Relaxed structures from a DFT study of these cases:
- B on Si's site with added H near the interface of SiO2 on Si(001) (model 3)
- B on Si's site near the interface of SiO2 on Si(001) (model 3)

They can include metastable forms and reference structures, such as a clean host or a free molecule. Learned potentials proposed many of the starting structures, and made any amorphous part.

A periodic cell (BH7O69Si132, charge -1, net moment 1 μB), relaxed in r2SCAN:
209
Lattice="10.8886 0 0 0 10.8886 0 0.5359 0.1607 30.0152" pbc="T T T"
O 2.815 8.206 0.141
O 8.304 2.718 0.24
Si 4.392 4.073 0.611
Si 1.672 7.107 0.607
Si 3.939 9.325 0.616
Si 1.284 1.274 0.675
Si 9.152 9.084 0.739
Si 7.25 1.56 0.769
Si 7.444 7.387 0.766
Si 9.412 3.781 0.857
Si 2.822 5.404 1.828
Si 5.571 8.222 1.939
Si 2.828 0.049 1.952
Si 5.657 2.755 2.048
Si 8.299 5.529 1.974
Si 0.092 8.203 1.971
Si 8.306 10.845 2.08
Si 10.925 2.602 2.155
Si 4.204 6.777 3.248
Si 4.206 1.396 3.33
Si 1.469 4.096 3.297
Si 1.441 9.591 3.333
Si 6.946 4.178 3.388
Si 9.694 6.805 3.376
Si 6.83 9.589 3.396
Si 9.614 1.278 3.512
Si 2.833 8.175 4.621
Si 2.834 2.764 4.682
Si 8.269 2.76 4.742
Si 0.145 5.447 4.722
Si 5.532 5.493 4.715
Si 8.26 8.194 4.683
Si 5.517 0.061 4.758
Si 0.128 10.868 4.81
Si 4.148 9.546 6.05
Si 1.474 1.412 6.081
Si 6.887 1.429 6.1
Si 4.175 4.131 6.068
Si 9.65 4.106 6.084
Si 1.49 6.846 6.05
Si 6.898 6.86 6.069
Si 9.602 9.53 6.103
Si 8.256 0.052 7.443
Si 5.532 2.791 7.443
Si 2.829 5.5 7.439
Si 8.266 5.484 7.408
Si 5.528 8.224 7.429
Si 10.988 8.181 7.424
Si 2.811 10.923 7.423
Si 10.995 2.756 7.454
Si 4.159 1.423 8.767
Si 9.611 1.413 8.821
Si 1.461 4.134 8.796
Si 6.904 4.153 8.795
Si 9.621 6.833 8.778
Si 4.177 6.872 8.815
Si 1.433 9.575 8.781
Si 6.869 9.603 8.797
Si 5.503 0.105 10.142
Si 10.974 5.48 10.143
Si 8.243 8.208 10.104
Si 2.828 2.78 10.151
Si 8.247 2.799 10.175
Si 5.554 5.513 10.164
Si 2.793 8.245 10.161
Si 10.979 10.931 10.162
Si 1.468 1.419 11.507
Si 6.821 1.485 11.524
Si 4.19 4.15 11.519
Si 9.624 4.155 11.543
Si 1.433 6.845 11.496
Si 6.908 6.886 11.523
Si 9.576 9.561 11.472
Si 4.136 9.659 11.507
Si 10.899 8.16 12.826
Si 5.518 8.301 12.801
Si 8.163 10.931 12.762
Si 2.803 0.113 12.944
Si 11.011 2.775 12.857
Si 2.84 5.525 12.852
Si 8.269 5.531 12.913
Si 5.512 2.859 12.982
Si 9.54 1.381 14.052
Si 1.372 9.518 14.119
Si 1.508 4.137 14.219
Si 4.203 6.947 14.163
Si 6.848 9.631 14.204
Si 6.871 4.291 14.342
Si 9.564 6.91 14.333
Si 4.146 1.501 14.385
Si 10.797 10.799 15.387
Si 8.297 2.777 15.481
Si 2.768 8.254 15.493
Si 11.028 5.489 15.56
Si 8.061 8.234 15.644
Si 5.532 0.089 15.652
Si 5.738 5.977 15.651
Si 3.019 3.101 15.763
O 0.961 0.952 16.102
Si 10.025 3.737 16.709
B 6.794 7.249 16.847
Si 7.223 1.242 16.893
Si 4.228 4.773 16.868
Si 1.739 6.636 16.861
Si 4.067 9.589 16.886
Si 9.283 9.773 16.883
Si 0.746 2.099 17.227
O 2.253 2.715 17.218
O 8.325 0.131 17.404
O 2.959 5.688 17.419
H 7.468 6.505 17.507
H 3.2 10.466 17.73
Si 5.622 8.336 18.096
O 6.738 2.115 18.191
O 5.021 4.139 18.155
O 0.974 7.258 18.16
O 9.893 9.04 18.235
O 11.2 1.28 18.555
Si 6.299 3.506 18.902
Si 10.531 7.723 18.939
O 7.528 4.563 19.031
O 9.452 6.514 19.017
O 6.192 9.64 19.03
O 4.998 7.338 19.283
Si 8.789 5.251 19.811
H 9.818 4.238 20.032
Si 10.95 1.212 20.135
O 5.824 3.117 20.392
O 11.032 8.13 20.433
O 4.8 0.652 20.532
O 9.363 1.151 20.497
Si 5.785 10.245 20.479
O 0.735 10.742 20.729
O 0.706 2.538 20.756
Si 4.792 7.489 20.875
O 3.3 2.708 21.081
Si 4.801 2.146 21.173
O 8.296 5.834 21.248
O 7.104 10.78 21.229
O 3.27 7.087 21.29
O 5.071 9.035 21.304
O 1.763 4.849 21.373
Si 10.968 9.419 21.398
Si 8.612 0.223 21.598
Si 1.869 3.234 21.611
O 5.794 6.517 21.69
O 9.409 9.712 21.723
Si 2.516 6.006 22.212
Si 7.125 5.9 22.346
O 5.326 2.204 22.718
O 0.822 9.124 22.799
O 6.867 4.403 22.907
O 8.663 0.993 23.015
O 1.583 2.799 23.139
O 3.637 5.225 23.092
O 1.51 6.677 23.284
O 7.577 6.866 23.575
Si 6.106 3.226 23.705
H 1.876 3.345 23.876
Si 0.71 7.94 23.89
O 10.066 7.519 24.142
Si 8.124 1.108 24.52
O 7.128 2.373 24.621
Si 3.912 5.011 24.655
O 5.086 3.923 24.753
Si 8.646 7.099 24.761
O 7.346 10.627 24.927
O 2.567 4.356 25.299
O 4.26 6.428 25.335
O 1.331 8.429 25.292
O 9.399 1.387 25.482
O 8.794 5.681 25.548
O 5.58 8.713 25.742
H 2.808 10.442 25.747
O 8.135 8.262 25.789
Si 7.021 9.435 25.973
O 0.791 2.66 26.199
Si 4.654 7.561 26.42
Si 2.162 9.29 26.383
Si 10.196 2.16 26.647
Si 2.057 3.566 26.617
Si 9.042 5.098 27.031
O 3.314 8.285 26.979
O 9.379 3.508 27.051
O 3.245 2.633 27.179
O 5.447 4.115 27.426
O 6.997 10.126 27.449
O 1.157 9.843 27.537
O 5.482 6.791 27.591
O 5.427 1.404 27.71
O 1.722 4.681 27.727
O 10.286 5.954 27.652
O 10.399 1.079 27.842
O 7.712 5.347 27.909
Si 4.65 2.8 27.955
Si 6.122 5.408 28.147
Si 6.19 0.192 28.481
Si 11.083 10.669 28.547
Si 0.633 5.495 28.594
O 9.961 9.671 29.167
O 1.4 6.735 29.284
H 7.689 7.33 29.346
O 5.111 10.171 29.28
O 7.232 0.905 29.481
O 4.41 3.102 29.536
H 2.32 2.378 29.682
O 10.903 4.475 29.666
O 5.819 5.309 29.741
O 1.016 0.275 29.846

A periodic cell (BH7O69Si132, charge -1, net moment 1 μB), relaxed in r2SCAN:
209
Lattice="10.8886 0 0 0 10.8886 0 0.5359 0.1607 30.0152" pbc="T T T"
O 2.819 8.206 0.141
O 8.309 2.718 0.24
Si 4.395 4.073 0.611
Si 1.677 7.107 0.608
Si 3.944 9.324 0.615
Si 1.286 1.274 0.675
Si 9.155 9.083 0.741
Si 7.254 1.559 0.767
Si 7.447 7.386 0.768
Si 9.417 3.779 0.859
Si 2.825 5.404 1.829
Si 5.574 8.222 1.941
Si 2.832 0.048 1.951
Si 5.661 2.755 2.046
Si 8.302 5.528 1.975
Si 0.097 8.203 1.972
Si 8.309 10.845 2.08
Si 0.039 2.6 2.157
Si 4.209 1.397 3.329
Si 1.472 4.096 3.299
Si 4.207 6.776 3.25
Si 1.445 9.591 3.334
Si 6.949 4.178 3.388
Si 9.697 6.805 3.377
Si 6.833 9.589 3.398
Si 9.616 1.277 3.514
Si 2.836 8.175 4.622
Si 2.837 2.764 4.683
Si 8.272 2.761 4.744
Si 0.147 5.447 4.724
Si 5.535 5.493 4.717
Si 8.263 8.195 4.684
Si 5.519 0.062 4.758
Si 0.131 10.868 4.811
Si 1.477 1.412 6.082
Si 6.889 1.43 6.102
Si 4.178 4.131 6.07
Si 9.652 4.108 6.087
Si 1.492 6.847 6.053
Si 6.9 6.861 6.07
Si 4.15 9.547 6.051
Si 9.604 9.53 6.105
Si 8.258 0.053 7.444
Si 5.534 2.792 7.446
Si 2.831 5.5 7.441
Si 8.268 5.486 7.412
Si 5.53 8.226 7.43
Si 10.989 8.181 7.427
Si 2.813 10.925 7.425
Si 10.998 2.756 7.456
Si 4.161 1.424 8.77
Si 9.614 1.414 8.823
Si 1.463 4.134 8.798
Si 6.905 4.156 8.798
Si 9.622 6.836 8.783
Si 4.179 6.873 8.816
Si 1.435 9.576 8.783
Si 6.871 9.605 8.8
Si 5.505 0.106 10.146
Si 10.975 5.48 10.145
Si 8.243 8.212 10.111
Si 2.832 2.782 10.156
Si 8.25 2.801 10.176
Si 5.555 5.517 10.168
Si 2.796 8.246 10.162
Si 10.98 10.931 10.165
Si 1.47 1.419 11.508
Si 6.825 1.488 11.524
Si 4.194 4.153 11.524
Si 9.623 4.158 11.546
Si 1.435 6.845 11.496
Si 6.907 6.891 11.53
Si 9.577 9.564 11.479
Si 4.138 9.659 11.51
Si 10.899 8.154 12.827
Si 5.518 8.306 12.812
Si 8.165 10.938 12.77
Si 2.803 0.112 12.945
Si 11.013 2.776 12.854
Si 2.842 5.529 12.855
Si 8.268 5.535 12.918
Si 5.522 2.863 12.985
Si 9.539 1.394 14.059
Si 1.368 9.514 14.115
Si 1.51 4.141 14.212
Si 4.2 6.951 14.174
Si 6.849 9.641 14.214
Si 9.565 6.909 14.34
Si 4.154 1.502 14.377
Si 6.876 4.296 14.356
Si 10.795 10.798 15.379
Si 8.306 2.783 15.499
Si 2.759 8.259 15.501
Si 11.028 5.478 15.56
Si 8.065 8.243 15.649
Si 5.531 0.1 15.666
Si 3.029 3.101 15.745
Si 5.736 5.981 15.663
O 0.985 0.934 16.085
Si 10.054 3.721 16.76
B 6.797 7.258 16.849
Si 7.221 1.262 16.911
Si 4.212 4.778 16.867
Si 1.722 6.638 16.863
Si 4.063 9.594 16.891
Si 9.281 9.79 16.887
Si 0.784 2.071 17.216
O 2.292 2.685 17.207
O 8.32 0.144 17.413
O 2.941 5.69 17.418
H 7.472 6.516 17.507
H 3.199 10.467 17.742
Si 5.623 8.343 18.096
O 6.752 2.148 18.208
O 4.968 4.116 18.159
H 9.66 4.115 18.168
O 0.946 7.245 18.162
O 9.903 9.07 18.238
O 0.333 1.267 18.549
Si 6.249 3.517 18.925
O 9.406 6.573 19.049
Si 10.523 7.748 18.951
O 6.183 9.651 19.032
O 7.417 4.637 19.085
O 5.005 7.341 19.281
Si 8.767 5.256 19.797
Si 10.941 1.237 20.128
O 5.763 3.1 20.402
O 11.053 8.168 20.431
O 9.352 1.165 20.476
Si 5.781 10.244 20.486
O 4.766 0.629 20.554
O 0.662 2.593 20.72
O 0.732 10.787 20.761
Si 4.816 7.479 20.876
O 3.25 2.673 21.119
Si 4.756 2.124 21.194
O 7.096 10.81 21.221
O 1.773 4.872 21.347
O 8.341 5.807 21.281
O 3.292 7.094 21.297
O 5.109 9.017 21.32
Si 10.968 9.448 21.405
Si 8.607 0.241 21.586
Si 1.825 3.257 21.603
O 5.819 6.489 21.67
O 9.402 9.728 21.709
Si 2.522 6.015 22.206
Si 7.139 5.872 22.35
O 5.297 2.189 22.733
O 0.809 9.141 22.812
O 6.864 4.375 22.9
O 8.664 1.006 23.006
O 1.483 2.854 23.129
O 3.63 5.22 23.089
O 1.51 6.689 23.27
O 7.566 6.841 23.588
Si 6.094 3.211 23.707
H 1.824 3.368 23.867
Si 0.702 7.942 23.886
O 10.059 7.513 24.131
Si 8.126 1.105 24.515
O 7.113 2.355 24.625
Si 3.908 5.01 24.652
O 5.085 3.925 24.754
Si 8.645 7.087 24.762
O 7.361 10.614 24.917
O 2.564 4.353 25.297
O 4.256 6.428 25.329
O 1.319 8.417 25.296
O 9.398 1.391 25.477
O 8.807 5.672 25.551
O 5.582 8.711 25.737
H 2.795 10.435 25.73
O 8.135 8.25 25.79
Si 7.026 9.429 25.967
O 0.792 2.657 26.2
Si 4.654 7.56 26.414
Si 2.157 9.284 26.377
Si 10.196 2.157 26.646
Si 2.058 3.564 26.617
Si 9.046 5.095 27.037
O 3.314 8.285 26.972
O 9.381 3.504 27.059
O 3.246 2.632 27.179
O 5.449 4.113 27.426
O 6.999 10.127 27.441
O 1.159 9.841 27.536
O 5.481 6.79 27.585
O 5.427 1.402 27.711
O 1.723 4.679 27.726
O 10.286 5.951 27.662
O 10.397 1.072 27.838
O 7.712 5.346 27.909
Si 4.652 2.799 27.956
Si 6.122 5.408 28.145
Si 6.195 0.191 28.478
Si 11.084 10.667 28.546
Si 0.638 5.493 28.597
O 9.964 9.668 29.168
O 1.406 6.733 29.285
H 7.691 7.33 29.347
O 5.12 10.168 29.279
O 7.238 0.904 29.477
O 4.412 3.102 29.536
H 2.322 2.38 29.683
O 10.912 4.472 29.672
O 5.818 5.312 29.739
O 1.017 0.277 29.843

A periodic cell (BH7O69Si132, charge -2), relaxed in r2SCAN:
209
Lattice="10.8886 0 0 0 10.8886 0 0.5359 0.1607 30.0152" pbc="T T T"
O 2.803 8.17 0.142
O 8.316 2.679 0.23
Si 4.378 4.089 0.65
Si 1.652 7.08 0.614
Si 3.92 9.294 0.626
Si 1.28 1.259 0.726
Si 9.126 9.078 0.732
Si 7.237 1.549 0.774
Si 9.433 3.744 0.827
Si 7.442 7.355 0.759
Si 2.796 5.385 1.852
Si 8.315 5.489 1.949
Si 5.563 8.182 1.931
Si 0.072 8.181 1.961
Si 2.82 10.892 1.973
Si 5.66 2.743 2.054
Si 8.278 10.815 2.086
Si 10.918 2.584 2.177
Si 4.215 1.353 3.33
Si 1.471 4.053 3.323
Si 4.202 6.736 3.251
Si 1.44 9.533 3.341
Si 6.976 4.132 3.384
Si 9.696 6.758 3.369
Si 6.825 9.53 3.403
Si 9.61 1.23 3.51
Si 2.831 8.114 4.625
Si 2.837 2.7 4.688
Si 8.27 2.698 4.745
Si 0.139 5.394 4.732
Si 5.537 5.43 4.696
Si 8.255 8.124 4.681
Si 0.121 10.806 4.803
Si 5.513 10.889 4.762
Si 1.478 1.332 6.079
Si 6.898 1.352 6.104
Si 9.654 4.029 6.09
Si 4.194 4.059 6.062
Si 1.499 6.776 6.058
Si 6.895 6.77 6.064
Si 4.15 9.471 6.055
Si 9.609 9.452 6.097
Si 5.539 2.707 7.441
Si 2.841 5.413 7.434
Si 8.252 5.385 7.409
Si 5.526 8.12 7.422
Si 10.99 8.1 7.426
Si 2.805 10.833 7.426
Si 8.264 10.848 7.441
Si 10.997 2.662 7.453
Si 4.176 1.319 8.753
Si 9.626 1.305 8.83
Si 1.478 4.033 8.779
Si 6.915 4.037 8.816
Si 9.614 6.736 8.756
Si 4.181 6.77 8.829
Si 1.44 9.477 8.798
Si 6.891 9.472 8.775
Si 2.84 2.668 10.131
Si 10.967 5.371 10.099
Si 8.259 8.093 10.111
Si 5.518 10.849 10.097
Si 8.254 2.656 10.199
Si 5.57 5.41 10.175
Si 2.787 8.133 10.184
Si 10.98 10.816 10.19
Si 1.497 1.306 11.503
Si 6.846 1.257 11.511
Si 4.205 4.016 11.497
Si 9.652 4.044 11.521
Si 1.384 6.72 11.483
Si 6.938 6.771 11.543
Si 9.59 9.419 11.515
Si 4.17 9.543 11.502
Si 11.032 2.662 12.838
Si 2.806 5.39 12.782
Si 5.545 8.189 12.816
Si 8.157 10.717 12.85
Si 5.523 2.637 12.893
Si 8.306 5.394 12.915
Si 10.875 8 12.898
Si 2.827 10.873 12.935
Si 9.582 1.238 14.025
Si 4.189 6.778 14.054
Si 1.423 9.373 14.122
Si 1.527 4.032 14.197
Si 6.896 4.024 14.188
Si 4.178 1.363 14.373
Si 6.848 9.4 14.371
Si 9.521 6.747 14.455
Si 5.842 5.765 15.309
Si 8.357 2.636 15.442
Si 10.827 10.655 15.36
Si 2.879 8.13 15.477
Si 11.096 5.376 15.59
Si 3.07 3.004 15.71
Si 5.571 10.896 15.705
Si 7.966 7.937 15.942
O 0.992 0.753 16.152
Si 10.079 3.608 16.718
Si 4.351 4.7 16.698
Si 7.3 1.167 16.927
Si 1.849 6.548 16.853
Si 4.166 9.458 16.927
Si 9.303 9.634 16.861
Si 0.803 1.979 17.187
O 2.315 2.588 17.158
O 3.116 5.617 17.33
O 8.371 10.901 17.417
H 6.196 6.604 17.479
H 3.205 10.299 17.705
B 7.098 7.375 17.764
O 5.133 4.047 17.975
H 9.634 3.962 18.082
O 6.914 2.108 18.22
O 1.169 7.194 18.192
O 10.091 9.012 18.178
Si 5.699 8.534 18.466
O 0.337 1.293 18.581
Si 6.418 3.547 18.804
O 7.59 4.659 18.883
Si 10.708 7.704 18.92
O 9.666 6.47 19.011
Si 8.026 6.252 19.125
O 6.005 9.974 19.273
O 4.926 7.611 19.631
Si 10.937 1.338 20.152
O 5.875 3.266 20.303
O 11.155 8.217 20.405
O 9.348 1.293 20.536
O 4.672 0.924 20.745
O 0.684 2.714 20.689
Si 5.662 10.536 20.736
O 7.805 6.415 20.775
O 0.705 10.882 20.799
O 3.29 3.108 20.951
Si 4.757 2.486 21.152
Si 4.671 7.791 21.204
Si 10.934 9.503 21.345
O 7.035 0.166 21.417
O 1.632 5.082 21.412
Si 1.824 3.458 21.539
O 3.14 7.363 21.541
O 9.333 9.752 21.519
Si 8.613 0.313 21.605
O 4.963 9.345 21.604
O 5.617 6.84 22.117
Si 7.107 6.217 22.201
Si 2.4 6.17 22.327
O 5.238 2.654 22.699
O 7.046 4.656 22.684
O 0.696 9.229 22.794
O 1.6 2.912 23.045
O 8.834 0.913 23.093
O 3.518 5.302 23.128
O 1.412 6.788 23.445
O 7.876 7.034 23.387
Si 6.246 3.565 23.572
H 2.075 3.313 23.779
Si 0.726 8.146 23.977
O 7.232 2.567 24.385
Si 8.102 1.206 24.489
O 10.145 7.766 24.479
O 5.373 4.373 24.683
Si 3.953 5.13 24.659
Si 8.663 7.252 24.769
O 7.175 10.816 24.922
O 1.527 8.773 25.219
O 2.773 4.205 25.305
O 4.049 6.566 25.381
O 9.291 1.435 25.565
O 8.723 5.829 25.565
O 7.988 8.395 25.713
O 5.458 8.815 25.729
Si 6.892 9.567 25.925
H 2.948 10.692 26.037
O 0.754 2.684 26.134
Si 4.563 7.66 26.453
Si 2.221 9.497 26.477
Si 2.028 3.568 26.588
Si 10.161 2.232 26.654
O 9.376 3.611 27.01
Si 8.965 5.184 27.027
O 3.281 8.413 27.099
O 3.097 2.617 27.336
O 5.266 4.152 27.431
O 6.916 10.191 27.426
O 1.602 4.786 27.552
O 5.423 6.835 27.563
O 1.098 9.946 27.558
O 5.348 1.439 27.738
O 10.161 6.031 27.748
O 10.38 1.191 27.885
O 7.593 5.317 27.86
Si 4.546 2.813 28.019
Si 6.011 5.43 28.125
Si 6.128 0.225 28.495
Si 0.573 5.505 28.568
Si 11.025 10.752 28.58
O 9.906 9.73 29.168
O 1.384 6.697 29.291
H 7.681 7.283 29.341
O 5.074 10.177 29.295
O 7.19 0.922 29.48
O 4.391 3.097 29.604
O 10.928 4.401 29.611
H 2.331 2.353 29.736
O 5.745 5.335 29.726
O 0.953 0.303 29.898

A periodic cell (BH7O69Si132, charge -2), relaxed in r2SCAN:
209
Lattice="10.8886 0 0 0 10.8886 0 0.5359 0.1607 30.0152" pbc="T T T"
O 2.815 8.198 0.142
O 8.32 2.708 0.238
Si 4.415 4.113 0.622
Si 1.66 7.104 0.603
Si 3.938 9.319 0.621
Si 1.3 1.304 0.709
Si 9.157 9.118 0.745
Si 7.251 1.564 0.774
Si 9.432 3.784 0.824
Si 7.463 7.395 0.77
Si 2.827 5.413 1.844
Si 5.582 8.219 1.948
Si 2.836 0.043 1.968
Si 8.329 5.53 1.97
Si 0.1 8.214 1.975
Si 5.681 2.78 2.059
Si 8.304 10.854 2.106
Si 0.041 2.622 2.17
Si 4.228 1.396 3.338
Si 1.489 4.092 3.325
Si 4.224 6.771 3.27
Si 6.986 4.176 3.407
Si 9.716 6.801 3.388
Si 1.462 9.579 3.355
Si 6.843 9.575 3.423
Si 9.632 1.28 3.53
Si 2.855 2.748 4.708
Si 0.165 5.442 4.749
Si 5.56 5.48 4.738
Si 2.854 8.165 4.651
Si 8.28 8.176 4.713
Si 5.533 0.052 4.781
Si 8.293 2.752 4.774
Si 0.148 10.859 4.83
Si 1.502 1.387 6.117
Si 6.915 1.409 6.127
Si 4.209 4.107 6.095
Si 9.678 4.089 6.12
Si 1.518 6.828 6.085
Si 6.927 6.833 6.111
Si 4.173 9.531 6.087
Si 9.631 9.51 6.132
Si 11.021 2.728 7.493
Si 5.56 2.761 7.48
Si 2.861 5.471 7.471
Si 8.297 5.452 7.463
Si 5.554 8.2 7.47
Si 11.016 8.157 7.466
Si 2.837 10.897 7.476
Si 8.284 10.917 7.474
Si 4.201 1.39 8.821
Si 1.499 4.099 8.83
Si 9.662 6.802 8.833
Si 1.464 9.538 8.841
Si 6.906 9.574 8.835
Si 9.645 1.374 8.868
Si 6.936 4.104 8.852
Si 4.207 6.835 8.861
Si 5.549 0.062 10.203
Si 2.857 2.744 10.195
Si 8.277 2.737 10.242
Si 11.026 5.438 10.197
Si 5.587 5.473 10.214
Si 2.825 8.198 10.227
Si 8.28 8.185 10.151
Si 11.002 10.884 10.226
Si 1.498 1.379 11.553
Si 6.881 1.397 11.624
Si 4.224 4.104 11.569
Si 9.67 4.104 11.581
Si 1.48 6.788 11.586
Si 6.952 6.854 11.562
Si 9.596 9.518 11.558
Si 4.19 9.598 11.569
Si 11.01 2.694 12.905
Si 8.315 5.493 12.931
Si 10.908 8.088 12.904
Si 5.574 8.241 12.885
Si 8.229 10.864 12.926
Si 5.56 2.817 13.021
Si 2.922 5.483 12.953
Si 2.84 10.943 12.977
Si 9.501 1.432 14.208
Si 1.531 4.069 14.223
Si 1.403 9.46 14.151
Si 4.313 6.902 14.315
Si 4.207 1.423 14.408
Si 6.915 4.285 14.356
Si 9.574 6.821 14.44
Si 6.901 9.495 14.364
Si 10.804 10.763 15.359
Si 2.789 8.199 15.54
Si 11.07 5.383 15.603
Si 3.041 3.013 15.734
Si 5.561 10.901 15.729
Si 8.13 2.935 15.832
Si 5.864 5.893 15.859
Si 8.078 8.062 15.902
O 1.026 0.81 16.143
H 7.221 3.822 16.808
Si 10.102 3.664 16.859
Si 4.238 4.661 16.86
Si 1.771 6.556 16.881
Si 4.076 9.53 16.94
Si 9.352 9.717 16.906
Si 7.236 1.144 17.015
Si 0.81 1.996 17.218
O 2.322 2.606 17.205
B 6.891 7.094 17.313
O 2.99 5.599 17.419
O 8.358 10.915 17.456
H 3.224 10.395 17.809
O 4.939 3.926 18.135
O 1.041 7.174 18.202
H 9.884 4.097 18.262
Si 5.566 8.311 18.262
O 10.06 9.069 18.253
O 6.736 1.913 18.382
O 0.354 1.243 18.58
Si 6.312 3.426 18.835
O 9.453 6.514 18.846
Si 7.841 6.136 18.948
Si 10.576 7.675 18.915
O 7.502 4.526 18.985
O 6.103 9.646 19.163
O 4.838 7.384 19.456
Si 10.91 1.166 20.139
O 5.798 3.196 20.362
O 11.015 8.04 20.444
O 9.313 1.063 20.463
O 4.77 0.757 20.617
O 7.618 6.476 20.595
Si 5.683 10.307 20.583
O 0.698 10.693 20.724
O 0.61 2.499 20.811
O 3.233 2.802 21.042
Si 4.555 7.612 21.027
Si 4.755 2.287 21.158
O 1.604 4.859 21.4
O 3.028 7.174 21.381
O 4.834 9.172 21.393
Si 10.94 9.356 21.369
O 7.037 10.739 21.353
Si 8.584 0.147 21.59
Si 1.787 3.242 21.609
O 9.371 9.627 21.682
O 5.487 6.709 21.999
Si 7.003 6.153 22.053
Si 2.348 6.006 22.258
O 6.993 4.585 22.537
O 5.272 2.464 22.705
O 0.822 9.105 22.767
O 8.736 0.902 23.012
O 1.566 2.792 23.149
O 3.498 5.205 23.078
O 7.746 6.954 23.279
O 1.381 6.633 23.394
Si 6.244 3.501 23.49
H 2.066 3.233 23.842
Si 0.697 7.994 23.921
O 10.056 7.673 24.248
Si 8.11 1.219 24.448
O 7.275 2.6 24.365
O 5.379 4.329 24.597
Si 3.973 5.106 24.602
Si 8.582 7.202 24.631
O 7.182 10.847 24.934
O 2.803 4.226 25.325
O 4.11 6.564 25.281
O 1.38 8.541 25.271
O 9.354 1.444 25.468
O 8.683 5.815 25.493
O 7.968 8.38 25.585
O 5.454 8.84 25.718
H 2.827 10.548 25.82
Si 6.905 9.566 25.893
O 0.79 2.705 26.149
Si 4.574 7.646 26.391
Si 2.151 9.387 26.406
Si 10.181 2.235 26.598
Si 2.072 3.575 26.606
O 9.371 3.606 26.947
Si 8.98 5.186 26.953
O 3.267 8.363 27.036
O 3.147 2.608 27.329
O 5.331 4.134 27.4
O 6.96 10.157 27.416
O 5.431 6.818 27.504
O 1.102 9.925 27.525
O 1.664 4.775 27.602
O 10.212 6.02 27.637
O 5.402 1.425 27.723
O 10.372 1.177 27.824
O 7.636 5.351 27.836
Si 4.604 2.803 27.998
Si 6.048 5.433 28.084
Si 6.176 0.207 28.48
Si 0.585 5.526 28.54
Si 11.05 10.767 28.541
O 9.942 9.764 29.183
O 1.368 6.729 29.286
O 5.112 10.174 29.287
H 7.71 7.318 29.351
O 7.224 0.911 29.483
O 4.456 3.099 29.585
O 10.888 4.455 29.591
O 5.771 5.355 29.687
O 1.011 0.367 29.821
H 2.375 2.438 29.771
